DFT results

Crystal	Symmetry	Case	Functional	Remark	Result
gaseous ZrCl(OMe)	-	name: chloro(methoxo)zirconium	ωB97M-V//ωB97X-D3(BJ)	a ground state's spin is unsure; not a one-electron transition, so may not be a spectrum's first strong band	change in the cation's energy on relaxing from the neutral's geometry -0.30 eV
InGaZnO4	P2/m	Hg on Ga's site, Ga and Zn ordered in rows, charge -1, atom: Ga with 5 O at 1.88 to 1.97 Å, 3.2 Å from the defect	PBEsol ΔSCF on r²SCAN geometries	such values missed their lab check, which had only other elements	core-level Ga 2p binding-energy shift (relative to the perfect crystal) -0.59 eV
α-quartz SiO2	P3221	P on Si's site, charge 0, spin 1/2, about C2 symmetry, nucleus: O with 1 P at 1.59 Å and 1 Si at 1.63 Å, 1.59 Å from the atom with the most spin, mean of 2 alike	DD-PBE0 on HSE06 geometries	this charge is never the stable one	isotropic ¹⁷O hyperfine coupling a -18.6 MHz; axial ¹⁷O hyperfine coupling b (A∥ = a + 2b) -4.28 MHz; quadrupole coupling eQVzz/h of ¹⁷O -7.87 MHz; net spin on the atom (in its Voronoi cell) 0.025 electrons
missing oxygen atom in the amorphous In2O3 network	-	structure 2, 180 atoms per cell	HSE06 (relaxed in HSE06) + transition-state theory with r²SCAN prefactors	a learned potential made the glass; not checked against measurements; corrected for the glass's own relaxation	activation energy of the defect's diffusivity (charge +2, 100 to 400 °C) 0.95 eV; log10 of the diffusivity's Arrhenius prefactor in cm²/s (charge +2, 100 to 400 °C) -1.7
intermediate in the aqueous oxidation of the Ge-Ge bond of Ge(GeH3)(OH)2-GeH3 (a cluster model of germanium) by HOCl	-	3 further explicit waters, etchant at 1 mol/L, multistep oxidation; at this point: adduct	B3LYP-D4/C-PCM	-	Ge-Ge distance (bond to the leaving group) 2.447 Å
gas-phase EI fragmentation pathway SiOClBr + e⁻ → SiOBr + Cl⁺ + 2e⁻	-	-	B2GP-PLYP-D3(BJ)//ωB97X-D3(BJ)	not checked against measurements	thermochemical threshold energy at 0 K 17.07 eV
amorphous indium gallium zinc oxide with an atomic ratio of In:Ga:Zn = 1:1:4	-	Zn atom (bonded to 5 O; to 4 O without the defect; 2.70 Å from the defect) at interstitial H (charge -1; as a hydroxyl; nearest metals In at 2.5 Å, Zn at 2.7 Å, Zn at 2.7 Å, Zn at 2.7 Å and Zn at 2.7 Å)	HSE06 on r²SCAN geometries	such values missed their lab check; a learned potential made the glass; metals trap two of the electrons, and in HSE06 such forms are almost never as stable as charge +1; includes a lasting rearrangement of the glass	quadrupole coupling C_Q of ⁶⁷Zn -14.2 MHz
amorphous Ga-Zn oxide (Ga:Zn = 1:2)	-	O atom (of a hydroxyl; neighbours Zn at 2.06 Å (which has 4 O), Zn at 2.21 Å (4 O), Zn at 2.30 Å (5 O); H at 0.973 Å; 0.97 Å from the defect) at interstitial H (charge +1; as a hydroxyl; nearest metals Zn at 2.5 Å, Zn at 2.5 Å, Zn at 2.7 Å, Zn at 2.9 Å and Zn at 3.2 Å)	LAK ΔSCF on r²SCAN geometries	a learned potential made the glass; includes a lasting rearrangement of the glass; without the cell's charged background, about 0.2 eV higher per unit of positive charge	core-level O 1s binding-energy shift (relative to its element's mean in the defect-free film) 1.16 eV
gas-phase reaction ScCp2(NiPr2) → ScCp2 + NiPr2	-	-	PBE0-D3(BJ)	not checked against measurements	bond dissociation enthalpy at 298 K 284.8 kJ/mol; reaction entropy at 298 K and 1 bar 228 J/(mol K)
gaseous GaCl(OH2)⁺	-	doublet, cation of: aquachlorogallium	ωB97X-D3(BJ)	-	zero-point energy 0.699 eV; lowest harmonic wavenumber 121 cm-1; highest harmonic wavenumber 3839 cm-1
gas-phase dissociative electron attachment e⁻ + AsMe2(iPr) → AsMe2⁻ + iPr	-	-	ωB97M-V//ωB97X-D3(BJ)	not checked against measurements	thermochemical threshold energy at 0 K 1.88 eV
gas-phase negative ion formation via e⁻ + CH2Cl2 → CHCl2 + H⁻	-	-	B2GP-PLYP-D3(BJ)//ωB97X-D3(BJ)	not checked against measurements	thermochemical threshold energy at 0 K 3.46 eV